First-principles data

Within r2SCAN-D4//ωB97X-D3(BJ), the gas-phase dissociative ionization e⁻ + TaO(OMe) → TaO⁺ + OCH3 + 2 e⁻ (remark: not checked against measurements) is found to have a thermodynamic threshold (T = 0 K) of 12.41 eV.
Within B2GP-PLYP-D3(BJ)//ωB97X-D3(BJ), the process SOCl2(g) + e⁻ → SOCl(g) + Cl⁺(g) + 2e⁻ (remark: not checked against measurements) is found to have a thermodynamic threshold (T = 0 K) of 14.98 eV.